Computed values

β-phase Ga2O3(010) surface after hydroxylation, with areal densities of 5.8 nm⁻² for terminal OH and 5.8 nm⁻² for bridging OH, reaction O-GaMe2* → O-Ga(CH2)* + CH4 (hydrogen transfer between ligands; following O-H* + GaMe3 → O-GaMe2* + CH4; the grafted Ga is bonded to one O and one OH of the surface), A = 1.37 nm² per surface cell
functional: transition-state theory on RPBE//r²SCAN+rVV10
remark: not checked against measurements; a lower path may exist; other bonds change too
log10 of the rate constant of crossing the barrier in s⁻¹ (100 °C): -19.4
log10 of the rate constant of crossing the barrier in s⁻¹ (200 °C): -12.6
log10 of the rate constant of crossing the barrier in s⁻¹ (300 °C): -8.1
log10 of the rate constant of crossing the barrier in s⁻¹ (400 °C): -4.9

ScAl (space group Pm-3m), Cl trapped at a vacancy of Al, Cl next to 1 Al and 4 Sc
functional: DFT (r2SCAN)
shortest Cl-Al distance: 2.41 Å
shortest Cl-Sc distance: 2.48 Å
distance of Cl from the nearest ideal Al site (a vacated one): 1.21 Å

Nd-substituted rutile TiO2 with interstitial hydrogen (8-f.u. supercell, 1 Nd_Ti, 1 H_i), lowest-energy configuration found, relaxed to zero stress, space group P1, parent rutile axes with a ≤ b
functional: DFT (LDA)
remark: not checked against measurements; the rutile cell is partly reconstructed; undoped rutile TiO2 comes out much too soft; includes local shifts around the defects
mean polar displacement of Ti along a: 0.086 Å
mean polar displacement of Ti along b: 0.072 Å
mean polar displacement of Ti along c: 0.011 Å

oxygen vacancy (V_O) close to the interface between amorphous Al2O3 and amorphous InGaZnO4, site in the amorphous InGaZnO4 film, 3.9 Å off interface 2, bonds to 3 gallium and 1 zinc
functional: TASK
remark: one site in one model; one charge is only metastable; the glass itself may hold the carrier; not converged with the cell's size; an unsure charge correction; a lower structure may be missing; the same calculation in HSE06 missed its lab check
transition level above valence band of amorphous InGaZnO4 (+2/+1): 3.08 eV
transition level above valence band of amorphous InGaZnO4 (+2/0): 2.53 eV

*H2O → *OH + *H on Ir(111) predosed with fluorine to 13.6 atoms nm⁻², in-plane cell area 1.03 nm²
functional: harmonic transition-state theory on RPBE//rev-vdW-DF2
log10 of the forward rate constant in s⁻¹ (200 °C): -6.0
log10 of the forward rate constant in s⁻¹ (300 °C): -2.7
log10 of the forward rate constant in s⁻¹ (400 °C): -0.3
log10 of the backward rate constant in s⁻¹ (300 °C, per site at unit coverages): 9.3

gaseous nitric acid (HNO3), O atom (bonded to N; one of 2 alike), one molecule in free space
functional: HSE06 ΔSCF on r²SCAN+rVV10 geometries
core-level O 1s binding energy (from the vacuum level, calibrated to one measured line): 540.56 eV
core-level O 1s binding-energy shift (relative to O bonded to 2 H in gaseous H2O): 0.66 eV

Mo (space group No. 229), decohesion at a (110) layer of sulfur atoms substituting for molybdenum, S coverage 3.56 atoms nm⁻² or 1 per 4 primitive 1×1 cells, no net cell charge, cleavage through a 2.23 Å interlayer gap
functional: DFT (r2SCAN)
rigid separation energy (at a rigid opening of 2.2 Å): 4.333 J/m²
rigid separation energy (rigidly separated, far apart): 4.942 J/m²

inward B diffusion step at the NiAl(110) surface terminated by Al and Ni, 1.4 B nm⁻², initial state: lowest-energy site ≤ 2.15 Å deep, final state: lowest-energy site 2.15–4.3 Å deep
functional: r²SCAN+rVV10 + harmonic transition-state theory on rescaled rev-vdW-DF2 geometries and vibrations
remark: not checked against measurements
log10 of the rate constant in s⁻¹ (200 °C): 1.2
log10 of the rate constant in s⁻¹ (300 °C): 3.3
log10 of the rate constant in s⁻¹ (400 °C): 4.7

gas-phase reaction GaF2 → GaF + F
functional: a collision-limit estimate on ωB97M-V//PBE0-D3(BJ)
remark: not checked against measurements
log10 of an upper bound on the high-pressure rate constant in s⁻¹ (200 °C): -14.8
log10 of an upper bound on the high-pressure rate constant in s⁻¹ (300 °C): -9.5
log10 of an upper bound on the high-pressure rate constant in s⁻¹ (400 °C): -5.7

a parallel bilayer of H-MoTe2 sliding from AbA BcB to AbA CaC stacking, sites lettered from the bottom, anions in capitals
functional: DFT (LDA)
remark: not checked against measurements
lattice constant (fixed at the lone layer's): 3.465 Å
change in the electrostatic potential step (vacuum above minus below): 139.0 mV
switchable 2D polarization (half the magnitude of the change in the vertical dipole per area): 0.615 pC/m
sliding barrier: 26.40 meV per unit cell
sliding barrier per area: 2.540 meV/Å²
peak interlayer shear stress: 652 MPa

H_i defect in amorphous In-Ga-Zn oxide, cation ratio In:Ga:Zn = 1:1:4, model 2 (156 atoms/cell), Fermi level at E_C, reservoir ½H2
functional: DFT (r2SCAN)
remark: a learned potential made the glass; the activation energy is too high, to judge by measurements
lowest formation energy plus long-range migration barrier (charge +1): -0.06 eV

gas-phase dissociation Ru(allyl)Br⁻ → Ru(allyl)⁻ + Br
functional: ωB97M-V//ωB97X-D3(BJ)
remark: not checked against measurements; a ground state's spin is unsure; spin-contaminated; lacks the spin-orbit correction
dissociation energy at 0 K: 5.14 eV

W2C (space group P-31m), dissolved Al, rich limits set by the pure elements or spontaneous vacancies, ignoring other compounds
functional: optB86b-vdW on r²SCAN geometries
remark: the same calculation in r2SCAN missed its lab check
equilibrium activation energy of diffusion by W vacancies, from its most stable site (W-rich): 4.28 eV
equilibrium activation energy of diffusion by W vacancies, from its most stable site (C-rich): 4.21 eV

clean Co(0001) surface, O atom (bonded to C, and to 3 Co of the surface; accepting an H bond from O) of intact adsorbed acetylacetone (enol), coverage 1.19 × 10¹⁴ cm⁻²
functional: PBEsol ΔSCF on r²SCAN+rVV10 geometries
remark: its lab check passed, but had no case like this
core-level O 1s binding energy (from the Fermi level, calibrated to one measured line): 531.45 eV

single Cu adatom at an Zn-substituted B-type step of Cu(111), with every second edge atom replaced by Zn
functional: transition-state theory on r²SCAN+rVV10
remark: this method missed its lab check on barriers; the added element's arrangement is assumed; the prefactor is assumed, and may be tenfold off; only a scale, as the barrier is under 3 kT
rate per path of descending the step by exchange (250 °C): 1.1e+11 s⁻¹
rate per path of descending the step by exchange (400 °C): 2.1e+11 s⁻¹

WOF2 adsorbed on the W(110) surface
functional: rev-vdW-DF2
remark: this method missed its lab check
adsorption energy (negative if bound): -4.64 eV
formation energy (against W(s), HF(g), H2O(g) and H2(g)): -3.17 eV